## hydroxylated hexagonal La2O3(0001), with 10.0 OH per nm², reaction O-Ta(NMe2)4* + H2O → O-Ta(NMe2)3(OH)* + HNMe2 (co-reactant's ligand exchange; following O-H* + Ta(NMe2)5 → O-Ta(NMe2)4* + HNMe2; the grafted Ta is bonded to one O of the surface), 1.20 nm² cell
HSE06-D3(BJ)//r2SCAN+rVV10 results
remark: r2SCAN+rVV10 missed its lab check on barriers; a higher saddle may lie on the way; the barrier may be largely the molecule's release from another site
barrier height referenced to the adsorbed state: 0.94 eV
ETS − E(separated reactants): 0.13 eV
reverse activation energy from the adsorbed products: 1.10 eV